Calculated properties

According to r2SCAN+rVV10, BaInS2Cl (C2221) has a net moment of 0.00 μB per atom.
According to r²SCAN, CoMn$_2$F$_6$ (#162) has a density of 4.30 g/cm³ and a cohesive energy of 4.45 eV/atom.
At the r²SCAN level, Ti$_3$Fe$_4$Ge$_4$ (#71) shows a largest atomic moment of 2.38 μB, a magnetisation of 0.00 T, a size of the spin polarisation at Fermi level of 0.0 % and a lead of parallel spins over the best other order of -21 meV per magnetic atom.
According to r2SCAN+rVV10, NaBe$_4$O$_2$NF$_2$ (#166) has a density of 3.05 g/cm³, an energy above competing phases of 66 meV/atom and a cohesive energy of 5.50 eV/atom.
According to r²SCAN, YCrN$_2$ (#166) has a density of 6.12 g/cm³, an energy above competing phases of 106 meV/atom and a cohesive energy of 5.60 eV/atom.
According to r²SCAN, Na$_3$TlF$_6$ (#12) has a calculated band gap of 4.29 eV.
According to r²SCAN, NaSbO3 (R-3c) has an energy of formation of -1.73 eV per atom.
According to GGA-PBE, ScMgSi (Pnma) has an energy of formation of -0.48 eV per atom.